Task: estimate the r2SCAN+U result for orthorhombic TbYCr<sub>2</sub>O<sub>8</sub> (F222, No. 22).
Answer: first-neighbor distance r(Cr–O) 1.69 Å, first-neighbor distance r(Tb–O) 2.31 Å and first-neighbor distance r(Y–O) 2.31 Å

Task: estimate the DFT (r2SCAN) result for orthorhombic YAuOSe (Cmme, No. 67).
Answer: single-crystal elastic constant C11 180 GPa, single-crystal elastic constant C12 47.2 GPa, single-crystal elastic constant C13 68.6 GPa, single-crystal elastic constant C22 183 GPa, single-crystal elastic constant C23 48.3 GPa and single-crystal elastic constant C33 128 GPa

Task: estimate the r2SCAN+rVV10 result for monoclinic KAgZnCl<sub>4</sub> (P2<sub>1</sub>/m, No. 11).
Answer: mean atomic volume 24.8 Å³/atom

Q: What does DFT (r2SCAN) give for tetragonal MgRh<sub>2</sub>Zn (P4/mmm, No. 123)?
A: The Rh 4d orbital occupancy per atom is 8.8, the DOS-weighted average of E − E<sub>F</sub> over occupied Rh 4d states is -1.83 eV, the Zn 3d orbital occupancy per atom is 10 and the DOS-weighted average of E − E<sub>F</sub> over occupied Zn 3d states is -6.58 eV.